Ag2GeO3 in #36 was studied in r²SCAN, where its compression modulus equals 78 GPa.
Mo2SbSe2 in P21/m was studied in r²SCAN, where its compression modulus equals 86 GPa.
Within r²SCAN, Sc2MgRh4In in #166 is found to have a compression modulus of 152 GPa.
Within r2SCAN+rVV10, CH4N3Rb in Pnma is found to have a compression modulus of 28 GPa.